Computed values

amorphous HfO2 with a surface F density of 6.7 nm⁻², reaction MoCl5 → MoCl4* + Cl* at a full inhibitor layer of butanethiol (bound by BuSH + F* → C4H9S* + HF; 4.2 per nm²), less one molecule per cell,, 10 Pa gas pressure, 1.19 nm² cell
functional: transition-state theory on HSE06-D3(BJ)//r2SCAN+rVV10
remark: not checked against measurements; in the adsorbed product the ligand only bridges to the surface; one patch of a glass that a learned potential made; the product can fall back, so it assumes a further step that takes 1 s; the slab has a lower form; with estimated vibrations
log10 of the site-normalised net rate (s⁻¹) at 250 °C, parallel reactions not considered: -9.6
log10 of the site-normalised net rate (s⁻¹) at 400 °C, parallel reactions not considered: -10.4
log10 of the site-normalised net rate (s⁻¹) at 550 °C, parallel reactions not considered: -10.9

clean (0001) surface of ruthenium, reaction Si(OH)(OtBu)3 → C12H27O4Si* + H* (by O-H scission; Si(OH)(OtBu)3 = tris(tert-butoxy)(hydroxy)silane) at a full inhibitor layer of (dimethylamino)trimethylsilane (bound by SiMe3(NMe2) → SiC5H14N* + ½ H2; 1.9 per nm²), less one molecule per cell,, 1.57 nm² supercell
functional: optB88-vdW//r2SCAN+rVV10
remark: not checked against measurements
final-state energy with products adsorbed, relative to reactants at infinite separation: -1.56 eV

bare Cu(111), reaction C8H20NSi* → CH2* + C7H18NSi* at a full inhibitor layer of butyl(dimethylamino)dimethylsilane (bound by SiMe2(nBu)(NMe2) → SiC8H20N* + ½ H2; 1.3 per nm²), 1.48 nm² cell
functional: rev-vdW-DF2//r2SCAN+rVV10
remark: r2SCAN+rVV10 missed its lab check on layers' densities and losses; other bonds change too; the products may lie far above their lowest places
E_rxn, adsorbed final state: 1.15 eV

disordered RuO2 layer on Ru(0001), with 3.8 OH per nm² (a model of ruthenium's native oxide), reaction Ru(chd)(CO)3 → C9H7O3Ru* + H* (by C-H scission; Ru(chd)(CO)3 = tricarbonyl(1,3-cyclohexadiene)ruthenium), 1.57 nm² cell
functional: rev-vdW-DF2//r2SCAN+rVV10
remark: r2SCAN+rVV10 missed its lab check on barriers; its electronic state is in doubt; one patch of a glass that a learned potential made
TS energy relative to separated reactants: 0.27 eV

hydroxylated wurtzite ZnO(0001), with 5.6 bridging OH per nm², reaction O-H* + HfCl4 → O-HfCl3* + HCl at a full inhibitor layer of (dimethylamino)trimethylsilane (bound by SiMe3(NMe2) + H* → SiC3H9* + C2H7N; 2.8 per nm²), 1.44 nm² cell, gas at 10 Pa
functional: transition-state theory on optB88-vdW//r2SCAN+rVV10
remark: not checked against measurements; a surface atom is drawn up, over an unknown barrier; from a constrained structure, not a true saddle; other bonds change too; the polar slab has an unscreened field; the top may be a constrained point on the way into the layer; with estimated vibrations
log10 of the site-normalised net rate (s⁻¹) at 150 °C, parallel reactions not considered: -5.0
log10 of the site-normalised net rate (s⁻¹) at 250 °C, parallel reactions not considered: -4.2
log10 of the site-normalised net rate (s⁻¹) at 350 °C, parallel reactions not considered: -3.6

hydroxylated hexagonal La2O3(0001) (10.0 OH/nm²), reaction Ru(tmm)(CO)3 → Ru(tmm)(CO)2* + CO (Ru(tmm)(CO)3 = tricarbonyl(trimethylenemethane)ruthenium) at a full inhibitor layer of butanethiol (bound by BuSH + OH* → C4H9S* + H2O; 5.8 per nm²), less one molecule per cell,, 10 Pa gas pressure, 1.20 nm² cell
functional: transition-state theory on ωB97M-V//r2SCAN+rVV10
remark: not checked against measurements; from a constrained structure, not a true saddle; the slab has a lower form; the surface has many forms, and lower ones may exist; with estimated vibrations
decadic logarithm of the rate coefficient in s⁻¹ for reaction out of the adsorbed state at 250 °C: -25.9

model of the native oxide film on cobalt, wurtzite CoO(0001) with bridging OH at a surface density of 5.7 nm⁻², reaction Ru(PhEt)(Et-chd) → Ru(PhEt)* + Et-chd (Ru(PhEt)(Et-chd) = (1-ethyl-1,4-cyclohexadiene)(ethylbenzene)ruthenium), 1.40 nm² supercell
functional: HSE06-D3(BJ)//r2SCAN+rVV10
remark: r2SCAN+rVV10 missed its lab check on barriers; a lower path may exist
TS energy relative to separated reactants: 0.41 eV

clean C54-TiSi2(001), H2 adsorbed on a full inhibitor layer of trimethoxy(propyl)silane (bound by Si(nPr)(OMe)3 → SiC5H13O2* + CH3O*; 1.3 per nm²), 10 Pa gas pressure, 1.57 nm² cell
functional: transition-state theory on rev-vdW-DF2//r2SCAN+rVV10
remark: r2SCAN+rVV10 missed its lab check on layers' densities and losses; the slab has a lower form
common logarithm of the fraction of sites occupied by the intact molecule at equilibrium at 250 °C, disregarding reactions: -7.1

amorphous SiO2 with 4.1 OH per nm², MoO2Cl2 adsorbed on a full inhibitor layer of (dimethylamino)dimethyl(octyl)silane (bound by SiMe2(nOct)(NMe2) + H* → SiC10H23* + C2H7N; 2.8 per nm²), 1.45 nm² cell, gas at 10 Pa
functional: transition-state theory on rev-vdW-DF2//r2SCAN+rVV10
remark: not checked against measurements; one patch of a glass that a learned potential made; the slab has a lower form; with estimated vibrations
common logarithm of the fraction of sites occupied by the intact molecule at equilibrium at 400 °C, disregarding reactions: -9.0

hydroxylated rutile SnO2(110), with 4.7 terminal OH and 4.7 bridging OH per nm², reaction O-[C3H9Si]* + Hf(NMe2)4 → O-Hf(NMe2)3* + [C3H9Si]NMe2 (Hf(NMe2)4 = tetrakis(dimethylamido)hafnium) at a full inhibitor layer of (dimethylamino)trimethylsilane (bound by SiMe3(NMe2) + H* → SiC3H9* + C2H7N; 2.3 per nm²), less one molecule per cell,, 1.29 nm² supercell
functional: r2SCAN+rVV10
remark: not checked against measurements; from a constrained structure, not a true saddle; other bonds change too; sensitive to the slab's thickness
TS energy relative to separated reactants: 1.83 eV
activation energy Ea referenced to the adsorbed state: 2.92 eV

clean (110) surface of tungsten, H2 adsorbed on a full inhibitor layer of benzenethiol (bound by PhSH → C6H5S* + ½ H2; 2.0 per nm²), 1.48 nm² supercell
functional: transition-state theory on rev-vdW-DF2//r2SCAN+rVV10
remark: r2SCAN+rVV10 missed its lab check on layers' densities and losses
decadic logarithm of the molecular desorption rate constant in s⁻¹ at 150 °C: 12.7
decadic logarithm of the molecular desorption rate constant in s⁻¹ at 250 °C: 12.6
decadic logarithm of the molecular desorption rate constant in s⁻¹ at 350 °C: 12.6
decadic logarithm of the molecular desorption rate constant in s⁻¹ at 450 °C: 12.5

bare cubic TaN(100), distorted, MoCl5 adsorbed on a full inhibitor layer of bis(dimethylamino)dimethylsilane (bound by SiMe2(NMe2)2 → SiC4H12N* + C2H6N*; 1.3 per nm²), less one molecule per cell,, 1.54 nm² cell
functional: r2SCAN+rVV10
remark: not checked against measurements; its electronic state is in doubt; the ideal slab's distortion is peculiar to this cell
E_ads of the molecule (negative = bound): -8.40 eV